{"formula": "Cu3Au-type Zn₃Ti (111) surface", "case": "17.8 Å film", "xc": "optB86b-vdW", "workfunction [eV]": 4.08}
{"formula": "tetragonal SnPbO₂", "sg": "P4/nmm", "case": "isolated sheet, 4 layers", "xc": "PBE0@PBE", "VBM depth below vacuum [eV]": 4.17}